Calculated properties

Calculations on Ge_{Ir}⁰ in tetragonal SrMgIrGe2 (I-4m2, tetragonal) (25-atom simulation cell) with optB88-vdW yield a density of states within about 0.4 eV of the Fermi level of 0.441 states/eV per atom.
With TASK, we obtain for N_{P}⁰ in rhombohedral InB4N4P (R3m, rhombohedral) (40-atom simulation cell) a density of states within about 0.4 eV of the Fermi level of 0.105 states/eV per atom.
With r²SCAN+SOC, we obtain for the (010) face of monoclinic tungsten diarsenide (C2/m, monoclinic) (t_film = 9.9 Å) a density of states within about 0.2 eV of the Fermi level of 0.389 states/eV per atom.
Calculations on Ti_{In} (site 2 of 5) in monoclinic In5GaAs2Sb4 (Cm, monoclinic) (substituted fraction x = 1/15) with DFT (PBEsol) (remark: doubtful: the moment doesn't fit the electron count, so bands are partly filled on this k-mesh) yield a net spin moment of the cell of 0.833 μB and a largest spin moment on one atom of 0.679 μB.